First-principles data

trigonal BaIrPtO6(11-20) (P312, trigonal), thickness t = 7.9 Å
functional: optB88-vdW
net spin moment: 0.09 μB/atom

tetragonal In4GaP5(100) (I-4m2, tetragonal), thickness t = 4.1 Å
functional: DFT-r2SCAN
surface formation energy: 0.60 J m-2

orthorhombic Mg8PdAu2 (Immm, orthorhombic)
functional: PET-OMat-S (machine-learned potential)
lowest optical phonon frequency at Γ (imaginary shown as negative): 55.17 cm^-1

trigonal MoVC2(10-10) (P-3m1, trigonal), thickness t = 12.4 Å
functional: DFT-PBEsol
N(E) within ~0.2 eV of EF: 0.626 states/eV per atom